Within r2SCAN+rVV10 with HSE06 band edges, Ni on Zn's site in MgZnSe2 (space group P-4m2) (an ordered alloy) (remark: a further charge may be stable; this method missed its lab check) is found to have a highest stable defect charge state of 1 e and a lowest stable charge state of -1 e.
an isolated Zn atom on TiN(111) capped with a complete layer of F on the lattice sites of the next N layer was studied in rev-vdW-DF2 (remark: the same calculation in r2SCAN+rVV10 missed its lab check on metal adatoms; an idealized termination), where its adatom adsorption energy, E$_{ads}$ = E(slab+atom) − E(slab) − E(atom) equals -0.103 eV.
Within r2SCAN molecular dynamics, the recoil ejection of SiCl2 from the surface of amorphous SiO$_2$ bearing free OH, reconstructed and then loaded with 4.1 HCl per square nanometre (kick along the outward normal to the group SiCl2 as a whole, which has 2 Si-O bonds to the surface and whose Si lies 1.29 Å below the highest atom, 1.45 nm² cell at 0 K, one trajectory after a recoil of 32.21 eV) (remark: a learned potential made the glass) is found to have a Δz(SiCl$_2$, t = 56.72 fs) of 3.53 Å, a Δz(SiCl$_2$, t = 67.22 fs) of 4.07 Å, a Δz(SiCl$_2$, t = 76.22 fs) of 4.52 Å and a Δz(SiCl$_2$, t = 86.72 fs) of 5.04 Å.
Within BEEF-vdW on rev-vdW-DF2 geometries, an ordered monolayer of the phosphonic acid C11H26NO3P (R-PO(OH)2 → RPO3H* + ½ H2, R = 11-aminoundecyl) on pristine NiAl(110) (3.46 molecules per nm², 2 per cell) (remark: this kind of calculation missed its lab check; such changes were mostly too negative) is found to have a work function difference (coated minus uncoated) of -1.78 eV.
Within r2SCAN+rVV10, the reaction P=O + HCl → P(Cl)-OH of one molecule with one P=O bond in BPSG oxide with atomic ratios B/Si = 3/14 and P/Si = 2/14 (simulation cell Si$_{28}$B$_6$P$_4$O$_{75}$) (at one 1.45 Å bond picked for a low transition state and for a low product, with the attacked P bonded to 4 O, and the double bond's O to 1 P, in the product) (remark: the glass is a bond-switching model) is found to have a distance from the attacked P to the double bond's O of 1.59 Å, a P(attacked)–Cl(molecule) distance of 2.19 Å, a Cl(molecule)–H(transferred) distance of 3.56 Å and an O–H separation, O of the double bond to the transferred H of 0.97 Å.
Within DD-r2SCAN, C on O's site next to Ta on Hf's site in HfZrO4 (space group Pc) (an ordered alloy, in its lowest form at each charge) (remark: not checked against measurements) is found to have a relaxation volume at charge -1, Fermi level at the top of the valence band of 3.2 Å^3, a relaxation volume for q = -1, E$_F$ at the CBM of 1.1 Å^3, a ∂E^f/∂ε$_{biax}$, (001) plane, tensile ε > 0, q = -1, E$_F$ = VBM of -36 meV/% and a ∂E$_{form}$/∂ε for [100] uniaxial loading with free lateral relaxation, tensile strain positive, charge -1, Fermi energy at the VBM of 7 meV/%.
Within DD-r2SCAN, Hg on Al's site in α-Al2O3 (space group R-3c) (net spin 0 μB at charge -1 and 1 μB at charge -2) (remark: such values missed their lab check) is found to have a luminescence band width at 0 K for capture of a hole by the defect with charge -2 of 0.70 eV.
An ordered monolayer of the thiol C6H5F9S (R-SH → RS* + H*, R = 1H,1H,2H,2H-perfluorohexyl, H* on a surface anion) on uncoated rutile-phase TiO$_2$(110) was studied in optB88-vdW on rev-vdW-DF2 geometries (remark: not checked against measurements; sensitive to the slab's thickness; a small difference, which magnifies errors; at one density or more, protons moved, so the layer isn't quite the equation's product), where its differential reaction energy per molecule from 2.61 to 3.49 molecules/nm² (negative = favorable) equals -1.8 eV.
Within RPBE, Pd dopant at the fcc-Cu Σ7(111) twist GB (one solute atom per 1.16 nm²) (remark: the same calculation in r2SCAN missed its lab check) is found to have an impurity segregation energy from substitutional solution in bulk copper, energetically most favourable site (negative if bound) of 0.00 eV.
A complex of Co at an interstitial site and Ga at a substitutional site in diamond cubic silicon (charge 0, spin 1, about C3v symmetry, nucleus: Si with 4 Si at 2.35 to 2.36 Å, 4.52 Å from the atom with the most spin, mean of 3 alike) was studied in DD-PBE0 on HSE06 geometries, where its spin-up minus spin-down electron count in the atom's Voronoi cell equals 0.007 electrons.
Within rev-vdW-DF2, OH on PF$_3$-precovered Ir(111) (2.9 PF$_3$/nm²) (1.03 nm² cell) is found to have a total net Bader charge summed over the adsorbate atoms of -0.39 e, a change in work function due to adsorption of -0.09 eV and a top harmonic vibrational frequency of the adsorbed species of 3550 cm^-1.
Within B3LYP-D4/C-PCM, the second transition state in the aqueous oxidation of the Si-H bond of SiH2(GeH3)-H (a cluster model of SiGe) by peracetic acid with HF (3 further explicit waters, etchant at 1 mol/L, its parts already together, multistep oxidation; at this point: H-O forms, Si-H breaks and O-O breaks) is found to have a distance between the central Si and the leaving H of 1.554 Å and a magnitude of the imaginary frequency ν‡ of 587 cm^-1.
an isolated S adatom on W(100) was studied in PBEsol (remark: the same calculation in r2SCAN+rVV10 missed its lab check on barriers), where its ΔE$_{hop}$, easy direction equals 0.857 eV and its second-lowest directional hopping barrier for surface diffusion equals 0.908 eV.
V_O near the a-Al$_2$O$_3$/a-SiO$_2$ interface (5.2 Å into the amorphous Al2O3 from interface 1, total charge 0, reaction: among the atoms of the O vacancy + H2, a step that breaks Al-O, Al-H, Al-H, Al-O, Al-H and Al-O and forms Al-O, Al-O, Al-O and Al-H) was studied in HSE06 + transition-state theory with a kT/h prefactor (remark: one path at one site in one model; a more direct path may be much lower; the products have a lower arrangement; the end differs between HSE06 and r2SCAN; not checked against measurements), where its log10 of the backward rate constant in s⁻¹, including ZPE correction, at 125 °C equals 8.3 and its log10 of the backward rate constant in s⁻¹, including ZPE correction, at 400 °C equals 10.4.
A Zn atom (bonded to 4 O; 3.65 Å from the defect) at an O vacancy holding two H (charge +2; as one H on metal and a hydroxyl; the missing O was bonded to 1 In, 1 Ga and 1 Zn; nearest metals Ga at 2.1 Å, Zn at 2.2 Å, In at 2.7 Å, Ga at 2.8 Å and Zn at 3.1 Å) in amorphous In-Ga-Zn oxide (In:Ga:Zn = 1:4:1) was studied in r2SCAN (remark: not checked against measurements; a learned potential made the glass; without the cell's charged background, about 0.2 eV higher per unit of positive charge; with the core hole its sign may differ), where its initial-state Zn 1s core-level shift (CLS) from the mean Zn binding energy in the defect-free film equals 0.08 eV and its initial-state Zn 1s core-level shift (CLS) from the same atom's binding energy in the pristine structure equals 0.14 eV.
The reaction Ge-Ge + CH3OH → Ge-OCH3 + H-Ge of one molecule with one Ge-Ge bond in GeSe in the amorphous state (at one 2.72 Å bond picked as typical, with the attacked Ge bonded to 2 Se and 1 Ge, and the leaving Ge to 2 Se and 2 Ge at angles of 114°, 115° and 127° to the bond) was studied in rev-vdW-DF2 on r2SCAN+rVV10 geometries (remark: not checked against measurements; a learned potential made the glass; includes a lasting rearrangement of the glass), where its relative energy ΔE of the reactant complex (free gas + empty glass = 0) equals 0.63 eV.